Compound  Case  Method  Remark  Result
a-In–Ga–Zn–O with cation ratio In:Ga:Zn = 5:1:6  O atom (bonded to 3 In and 1 Zn at 1.96 to 2.22 Å), defect-free, quenched sample 7  r²SCAN  such values missed their lab check; a learned potential made the glass  C_Q(¹⁷O) 3.52 MHz; electric-field-gradient (EFG) asymmetry η 0.48
a-In–Ga–Zn–O with cation ratio In:Ga:Zn = 3:2:1  O atom (bonded to 2 In and 1 Zn; 2.82 Å from the defect) at an O vacancy (charge 0; the missing O was bonded to 1 In, 1 Ga and 1 Zn; nearest metals Zn at 1.5 Å, Ga at 1.7 Å, In at 2.5 Å, In at 3.1 Å and Ga at 3.4 Å)  LAK on r²SCAN geometries  such values missed their lab check; a learned potential made the glass  C_Q(¹⁷O) 3.79 MHz
a-In–Ga–Zn–O with cation ratio In:Ga:Zn = 1:2:1  O atom (bonded to 3 Ga and 1 Zn; 3.17 Å from the defect) at an O vacancy (charge +2; the missing O was bonded to 1 In and 2 Ga; nearest metals In at 2.4 Å, Ga at 2.4 Å, Zn at 2.7 Å, Zn at 2.8 Å and Zn at 3.0 Å)  LAK on r²SCAN geometries  such values missed their lab check; a learned potential made the glass; the sign means little, as η is near 1  C_Q(¹⁷O) -1.52 MHz
amorphous In-Ga oxide (In:Ga = 1:5)  O atom (bonded to 3 Ga at 1.82 to 1.94 Å), defect-free, quenched sample 4  r²SCAN  such values missed their lab check; a learned potential made the glass  C_Q(¹⁷O) 4.25 MHz; electric-field-gradient (EFG) asymmetry η 0.57